At the r2SCAN+rVV10//rev-vdW-DF2 level, SiHCl on (010)-oriented NiSi with a mixed Ni/Si terminating layer (crystal axes chosen so that b < a < c) (remark: the same calculation in rev-vdW-DF2 missed its lab check) shows a formation energy (against SiH4(g), HCl(g) and H2(g)) of -2.27 eV.
At the CCSD(T)//ωB97X-D3(BJ) level, the gas-phase dissociative ionization e⁻ + CH2ClBr → CH2Br⁺ + Cl + 2 e⁻ shows a thermochemical threshold energy at 0 K of 11.90 eV.
According to scalar-relativistic r2SCAN, the chlorine–molybdenum neutral-atom pair in isolation (pair potential normalized to the Coulomb repulsion of the bare nuclei, lowest electronic state obtained) (remark: not checked against measurements) has a screening function (2 Å apart) of -0.000580.
According to r²SCAN, the asymmetric 52.2° grain boundary (3 -4 0)/(2 -11 10) (Σ75) in CsCl-type IrAl has an excess volume per area of 0.53 Å, a shortest Al-Al distance of 2.58 Å, a shortest Al-Ir distance of 2.35 Å and a shortest Ir-Ir distance of 2.68 Å.
According to optB88-vdW//r2SCAN+rVV10, methoxo(methyl)bis(methylcyclopentadienyl)hafnium adsorbed on a full inhibitor layer of pyridine (bound by pyridine → C5H4N* + ½ H2; 4.7 per nm²), less one molecule per cell, on W (110), bare (1.48 nm² surface unit cell) (remark: not checked against measurements; the reference layer relaxed to a lower form) has a molecular adsorption energy (negative if bound) of -1.07 eV.
At the HSE06 ΔSCF on r2SCAN+rVV10 geometries level, a Si atom (in C6H15O3Si; bonded to 3 O, and to N of the surface) of the adsorbed product of the step N-H* + Si(OEt)4 → N-Si(OEt)3* + EtOH on (0001) surface of β-Si<sub>3</sub>N<sub>4</sub> with NH<sub>2</sub> and NH coverages of 6.0 and 6.0 nm⁻² (surface coverage 0.67 nm⁻²) (remark: its lab check passed, but had no case like this; the product may have lower forms) shows a core-level Si 2p3/2 binding energy (from the vacuum level of the adsorbate-free surface, calibrated to one measured line) of 106.10 eV and a core-level Si 2p3/2 binding-energy shift (relative to the substrate's own line) of 1.42 eV.
According to r²SCAN, the 12 O atoms (those within 4 Å of the defect) at an O vacancy (charge +2; the missing O was bonded to 2 In and 1 Ga; nearest metals In at 2.2 Å, Ga at 2.5 Å, Zn at 3.2 Å, Zn at 3.3 Å and In at 3.3 Å) in a-In–Ga–Zn–O with cation ratio In:Ga:Zn = 5:1:6 (remark: not checked against measurements; a learned potential made the glass; includes a lasting rearrangement of the glass; without the cell's charged background, about 0.2 eV higher per unit of positive charge) has a mean initial-state O 1s binding-energy shift (relative to the same atoms without the defect) of -0.14 eV.
According to scalar-relativistic CCSD(T), the potassium–rubidium neutral-atom pair in isolation (lowest state found, referenced to the free atoms) (remark: not checked against measurements) has an interaction energy (2.6 Å apart) of 0.792 eV, an interaction energy (2.8 Å apart) of 0.333 eV, an interaction energy (3 Å apart) of 0.034 eV, an interaction energy (3.25 Å apart) of -0.215 eV and an interaction energy (3.5 Å apart) of -0.372 eV.
According to r2SCAN+rVV10//rev-vdW-DF2, the reaction AlH(CH3)2Cl* → AlH(CH3)2* + Cl* on Al/Rh-terminated RhAl(110) (remark: the same calculation in rev-vdW-DF2 missed its lab check; a bond is so stretched that an adsorbate may be little more than its pieces; the barrier may be far too high, as the path may not begin at the reactant's lowest pose; only an estimate, as no saddle converged) has an activation barrier from the adsorbed reactant of 0.19 eV.
At the harmonic transition-state theory on rev-vdW-DF2 level, the decomposition of adsorbed SiI<sub>2</sub>OC(CH<sub>3</sub>)(CHC(CH<sub>3</sub>)(O)) to adsorbed acetylacetonate and adsorbed SiI<sub>2</sub> on the silicon-terminated (111) surface of CoSi<sub>2</sub> (acac: acetylacetonate) (remark: this method missed its lab check on barriers) shows a log10 of the forward rate constant in s⁻¹ (200 °C) of 7.1, a log10 of the forward rate constant in s⁻¹ (300 °C) of 8.4, a log10 of the forward rate constant in s⁻¹ (400 °C) of 9.3 and a log10 of the backward rate constant in s⁻¹ (300 °C, per site at unit coverages) of 10.8.
At the ωB97X-D3(BJ) level, gaseous hfac⁺ (singlet, rearranged, cation of: the neutral radical of the hexafluoroacetylacetonato ligand) (remark: the ion is at best metastable) shows a shortest C-O distance of 1.187 Å, a shortest C-C distance of 1.432 Å, a shortest C-H distance of 1.099 Å and a shortest C-F distance of 1.310 Å.
At the r²SCAN level, an O atom (bonded to 1 In and 2 Ga; 3.57 Å from the defect) at interstitial H (charge +1; as a hydroxyl; nearest metals Zn at 2.4 Å, In at 2.5 Å, In at 2.8 Å, Ga at 2.9 Å and Zn at 2.9 Å) in a-In–Ga–Zn–O with cation ratio In:Ga:Zn = 1:3:2 (remark: not checked against measurements; a learned potential made the glass; without the cell's charged background, about 0.2 eV higher per unit of positive charge; with the core hole its sign may differ) shows an initial-state O 1s binding-energy shift (relative to its element's mean in the defect-free film) of -0.61 eV and an initial-state O 1s binding-energy shift (relative to the same atom without the defect) of 0.12 eV.
According to one-shot HSE06 on r2SCAN+rVV10 orbitals and geometries, a free-standing (011) slab of monoclinic (P21/c) HfO<sub>2</sub> with 8 cation layers (H<sub>2</sub>O coverage of 5 per 37 Å² on each side) (remark: not checked against measurements; some molecules are loosely bound and turn easily; sensitive to the arrangement of H) has a change in ionisation energy from the bare film (from the bulk band edge, mean of both faces) of -0.91 eV.
At the DD-PBE0 on HSE06 geometries level, an Ag<sub>Si</sub>-H<sub>i</sub> pair in Si (charge -1, spin 1/2, about Cs symmetry, nucleus: Si with 4 Si at 2.36 to 2.37 Å, 2.36 Å from the atom with the most spin, mean of 2 alike) (remark: not fully relaxed; the isotropic part lacks core polarization) shows an isotropic ²⁹Si hyperfine coupling a of -15.7 MHz and an axial ²⁹Si hyperfine coupling b (A∥ = a + 2b) of -3.60 MHz.
According to transition-state theory on optB88-vdW//r2SCAN+rVV10, the reaction O-H* + AlMe2(OiPr) → O-AlMe(OiPr)* + CH4 (AlMe2(OiPr) = isopropoxodimethylaluminium) at a full inhibitor layer of acetic acid (bound by AcOH + OH* → C2H3O2* + H2O; 3.4 per nm²) on amorphous SiO<sub>2</sub> surface with an OH density of 4.1 nm⁻² (at a gas pressure of 10 Pa, in a 1.45 nm² simulation cell) (remark: not checked against measurements; an unconfirmed saddle; one patch of a glass that a learned potential made; the separated products may be too high; the slab has a lower form; with estimated vibrations) has a log10 of the net rate per site in s⁻¹, ignoring competing reactions (150 °C) of 0.2, a log10 of the net rate per site in s⁻¹, ignoring competing reactions (250 °C) of 0.5 and a log10 of the net rate per site in s⁻¹, ignoring competing reactions (350 °C) of 0.0.
At the RPBE//rev-vdW-DF2 level, the transfer of one H atom from SiH<sub>3</sub>N(C(CH<sub>3</sub>)(NCH(CH<sub>3</sub>)<sub>2</sub>))(CH(CH<sub>3</sub>)<sub>2</sub>)* to the Si-terminated NiSi<sub>2</sub>(111) surface, leaving SiH<sub>2</sub>N(C(CH<sub>3</sub>)(NCH(CH<sub>3</sub>)<sub>2</sub>))(CH(CH<sub>3</sub>)<sub>2</sub>)* (remark: the reactant is unbound in this method, so this means little) shows an activation barrier from the adsorbed reactant of 1.45 eV.
According to HSE, rock-salt ScAs (geometry optimized at the r²SCAN level) has a mean Fermi velocity of 7.85 ×10⁵ m/s.
According to GGA-PBEsol, Pca2_1 HfO<sub>2</sub>:(Y,Ti) with 6.25% Y and 3.12% Ti on the cation sublattice and 1.56% charge-compensating V_O on the O sublattice (mechanically free, single SQS configuration Hf<sub>29</sub>Y<sub>2</sub>TiO<sub>63</sub>, uniform polarization flip, spacer layers turn polar and polar layers turn into spacers) (remark: the same calculation in r2SCAN+rVV10 missed its lab check; another path to the same state is lower; real films switch at far lower fields) has an intrinsic coercive field from the path's steepest slope (forward) of 14.7 MV/cm and an intrinsic coercive field from the path's steepest slope (backward) of 13.9 MV/cm.
At the r2SCAN-D4//ωB97X-D3(BJ) level, dissociative ionization of gaseous W(CF<sub>3</sub>)Cl<sub>5</sub> into W(CF<sub>3</sub>)Cl<sub>4</sub> + Cl⁺ + 2 e⁻ by electron impact (remark: not checked against measurements) shows a thermochemical threshold energy at 0 K of 15.51 eV.
At the LAK on r2SCAN geometries level, an O atom (neighbours Ga at 1.81 Å (which has 4 O), Zn at 2.11 Å (4 O), In at 2.24 Å (4 O), In at 2.49 Å (5 O); 2.14 Å from the defect) at an O vacancy (charge +2; the missing O was bonded to 2 In and 1 Ga; nearest metals In at 2.2 Å, Ga at 2.3 Å, In at 2.4 Å, In at 3.3 Å and Ga at 3.6 Å) in low-density amorphous InGaZnO<sub>4</sub> (5.53 g/cm³) (remark: such values missed their lab check; a learned potential made the glass) shows a quadrupole coupling C_Q of ¹⁷O of 3.32 MHz and a field-gradient asymmetry η of 0.41.
According to rev-vdW-DF2//r2SCAN+rVV10, the reaction H* + H* → H2(g) (recombinative desorption) at facing atoms of two dimer rows (Si-H and Ge-H) on H-covered Si(001)-2×1 (2.36 nm² cell) (remark: not checked against measurements) has a reaction energy (to the separated products) of 1.97 eV.
At the r2SCAN+rVV10 level, a Pbcn Hf<sub>0.5</sub>Zr<sub>0.5</sub>O<sub>2</sub> (010) slab in vacuum (2 cation layers) (hkl relative to a 4.9 Å × 5.7 Å × 5.2 Å cell, alternating Hf and Zr cation planes, unpassivated) (remark: not checked against measurements; it may have no barrier to the lower form; only metastable) shows a spacing between cation layers 1 and 2 (counted from the face with the higher vacuum level) of 2.820 Å.
According to r2SCAN+rVV10, cation-codoped polar orthorhombic ZrO<sub>2</sub> containing Y (6.25% of cation sites) and Nb (6.25% of cation sites) (0% biaxially strained (001) film, disorder represented by a single Zr<sub>28</sub>Y<sub>2</sub>Nb<sub>2</sub>O<sub>64</sub> SQS, concerted polarization flip via Pbcm as the oxygens pass between cations from one side of their plane to the other) (remark: not checked against measurements) has a switching barrier of 125.6 meV per formula unit, an energy of the reversed state relative to the start, with the dopants left in place of 0.5 meV per formula unit and a spontaneous polarization (half the charge switched along c) of 66.8 μC/cm².
At the r2SCAN+rVV10 level, free-standing rs-MgO(210) (bulk space group Fm-3m, thickness of 16 cation layers) (2×1 slab model with a 39 Å² cross section, 4 H<sub>2</sub>O added to each of its two faces) (remark: not checked against measurements) shows an energy relative to the bulk rock salt (Fm-3m) phase and free H2O at 0 K of -94.2 meV per cation.